revTPSS gives L12 MnNi3 (Pm-3m) a heat of formation of -0.13 eV per atom. PET-OMAD-S (machine-learned potential) gives CaMgS2 (P4/mmm) (remark: without LO-TO splitting) a highest Γ-point phonon frequency of 317 1/cm.